Simulation summary

bare Ru(0001) vs. a-SiO2 (4.1 OH/nm²), initial uptake of tetrakis(dimethylamido)titanium after the inhibitor acetic acid (100 Pa; a full layer wherever it stays), precursor at 10 Pa by transition-state theory on optB88-vdW//r2SCAN+rVV10 (no better than guessing on published processes) (remark: r2SCAN+rVV10 missed its lab check on sticking probabilities; first steps on ideal surfaces, not a film's selectivity; one patch of a glass that a learned potential made; the limits are for a further step that takes 1 s or no time; the slab has a lower form; this approach missed its lab check on selectivity; uptake on Ru(0001) is rough; uptake on SiO2 is rough) -> lower limit of log10 of the uptake rate on Ru(0001) over that on SiO2 (150 °C) -43.7, upper limit of log10 of the uptake rate on Ru(0001) over that on SiO2 (150 °C) -42.7